Calculated properties

1. MoW₂ (Fmmm): LAK volume per atom 16.2 Å3/atom
2. ordered Sn₀.₂₅Ge₀.₅₆₂₅Si₀.₁₈₇₅ (Cm), (100) biaxial strain, ε = -1%: PBE volume per atom 25.6 Å3/atom